TM predicts that V(Ga)⁰ (site 2 of 3) in Ca₄MgGa₃ in P4/mmm (32 atoms per supercell, pure elements as reference) (remark: doubtful: it includes the strain energy of another functional's geometry) has a defect formation energy of 1.6 eV. r2SCAN+rVV10 predicts that V(W)⁰ (next to 4 Mo, 4 Ni and 4 W) in W₃Mo₃Ni₂ in P4mm (32 atoms per supercell, pure elements as reference) has a defect formation energy of 2.5 eV. r2SCAN+D3(BJ)-ATM predicts that a neutral Au-on-Sn antisite in SrAu4Sn in F-43m (24-atom cell, from the pure elements) (remark: doubtful) has a defect formation energy of 0.0 eV. PET-MAD-S 1.6 (machine-learned potential) predicts that a neutral Au vacancy (next to 3 Au, 3 In and 6 Pd) in Pd4Au3In2 in C2/m (36-atom cell, from the pure elements) has a defect formation energy of 0.8 eV. r²SCAN predicts that a neutral Ge vacancy in Si4GeSn3 in Amm2 (32-atom cell, from the pure elements) (remark: doubtful: it includes the strain energy of another functional's geometry) has a defect formation energy of 1.7 eV. PBEsol predicts that V(O)⁰ (next to 1 Mn and 2 Ti) in TiMnO₄ in Cccm (36 atoms per supercell, pure elements as reference) has a defect formation energy of 3.2 eV. r²SCAN gives V(N)⁰ (site 5 of 5) in Nb₆WC₂N₅ in P1 (28 atoms per supercell, pure elements as reference) a defect formation energy of 4.3 eV. PBEsol gives Cu(Ag)⁰ (site 2 of 4) in Ag₇Cu₂ in C2/m (supercell of 36 atoms, under copper-rich conditions) a defect formation energy of 0.4 eV. PBEsol gives Cu(Pt)⁰ in Pt₂NiAgCu₈ in P2/m (24 atoms per supercell, pure elements as reference) a defect formation energy of 0.3 eV. vdW-DF2 predicts that a neutral O interstitial in Nb3Cu in P4/nmm (32-atom cell, Cu-rich) (remark: doubtful: it includes the strain energy of another functional's geometry) has a defect formation energy of -2.4 eV. optB88-vdW gives Te(Se)⁰ in LaAgSeTe in P2₁/c (32 atoms per supercell, pure elements as reference) (remark: doubtful: it includes the strain energy of another functional's geometry) a defect formation energy of 1.0 eV. r²SCAN gives V(Co)⁰ (next to 3 Ag, 6 Co and 3 Cu) in Co₂Ag₂Cu in R3m (35 atoms per supercell, pure elements as reference) a defect formation energy of 1.0 eV. PBEsol gives Ca(Pd)⁰ (10-fold site) in Ca₂Pd₆As₃ in P31m (33 atoms per supercell, pure elements as reference) a defect formation energy of 0.0 eV. rev-vdW-DF2 gives a neutral B interstitial in CaCu2Ge in P63/mmc (32-atom cell, from the pure elements) (remark: doubtful: it includes the strain energy of another functional's geometry) a defect formation energy of 1.3 eV. LAK gives a neutral Cr vacancy in ZrCrB in P4/nmm (24-atom cell, from the pure elements) (remark: doubtful: it includes the strain energy of another functional's geometry) a defect formation energy of 2.4 eV. r²SCAN predicts that Cr(Al)⁰ in ZrCr₂Al₄ in I4/mmm (28 atoms per supercell, pure elements as reference) has a defect formation energy of 1.1 eV. PBEsol gives a neutral Sb vacancy in Ba7BiSb2O2 in I4/mmm (24-atom cell, from the pure elements) a defect formation energy of 3.8 eV. HSE06+D3(BJ) gives V(Pt)⁰ (site 1 of 3) in TiPt₃SSe₇ in Cm (24 atoms per supercell, pure elements as reference) (remark: doubtful: it includes the strain energy of another functional's geometry) a defect formation energy of 3.8 eV. MACE-MPA-0 (machine-learned potential) gives Mo(Cu)⁰ in Mo₅CuAl₂ in P-4m2 (32 atoms per supercell, pure elements as reference) a defect formation energy of -1.2 eV. LDA gives Uᵢ⁰ in uranium trialuminide in Pm-3m (supercell of 32 atoms, under uranium-rich conditions) (remark: doubtful: it includes the strain energy of another functional's geometry) a defect formation energy of 0.3 eV. r²SCAN predicts that Al(Ag)⁰ in RuPtAgAl in F-43m (32 atoms per supercell, pure elements as reference) has a defect formation energy of -3.8 eV. r2SCAN+D3(BJ) gives V(Cu)⁰ in cesium copper tribromide in C222₁ (40 atoms per supercell, pure elements as reference) (remark: doubtful: it includes the strain energy of another functional's geometry) a defect formation energy of 1.3 eV. PET-OMAD-S (machine-learned potential) gives Sb(As)⁰ (next to 3 Ga and 1 In) in InGa₃As₃Sb in Pm (32 atoms per supercell, pure elements as reference) a defect formation energy of 0.3 eV. LDA predicts that a neutral N vacancy in YTiNO2 in I212121 (40-atom cell, from the pure elements) (remark: doubtful: it includes the strain energy of another functional's geometry) has a defect formation energy of 3.4 eV.